We ran r2SCAN ΔSCF on r2SCAN+rVV10 geometries on a C atom (in C10H14IrO4; bonded to 3 H and C; one of 4 alike) of the adsorbed product of the step Si-H* + Ir(acac)3 → Si-Ir(acac)2* + Hacac on Si(100)-(2×1) with two H atoms per dimer, one at each end (θ = 0.85 nm⁻²) (remark: not checked against measurements; the product may have lower forms) and found that its core-level C 1s binding-energy shift (relative to C bonded to 3 H and C in gaseous Ir(acac)3) is -0.27 eV, its initial-state part of the C 1s shift (relative to C bonded to 3 H and C in gaseous Ir(acac)3) is 0.90 eV and its final-state (screening) part of the C 1s shift (relative to C bonded to 3 H and C in gaseous Ir(acac)3) is -1.17 eV.

We ran HSE06 ΔSCF on r2SCAN+rVV10 geometries on a C atom (bonded to 3 H and C; 1.6 Å above the adsorbate-free surface's top heavy atom; one of 2 alike) of intact adsorbed GaEt3 on α-cristobalite SiO2(101) with 4.9 single silanols per nm² (coverage 0.61 per nm²) (remark: not checked against measurements) and found that its core-level C 1s binding-energy shift (relative to C bonded to 3 H and C in gaseous GaEt3) is -0.95 eV.

When a C atom (bonded to H, O and C, and to 2 Ru of the surface) of intact adsorbed butanal on bare Ru(0001) (coverage 0.99 per nm²) is calculated with PBEsol ΔSCF on r2SCAN+rVV10 geometries (remark: not checked against measurements), the core-level C 1s binding-energy shift (relative to C bonded to H, O and C in gaseous butanal, after adding the adsorbate-free surface's work function) is -2.73 eV.

We ran PBEsol ΔSCF on r2SCAN+rVV10 geometries on a C atom (bonded to 3 H and C; one of 3 alike) of intact adsorbed NEt3 on clean (100) surface of TiN (θ = 0.86 nm⁻²) (remark: not checked against measurements; the hole is probably overscreened in this small cell) and found that its core-level C 1s binding-energy shift (relative to C bonded to 3 H and C in gaseous NEt3, after adding the adsorbate-free surface's work function) is -1.33 eV.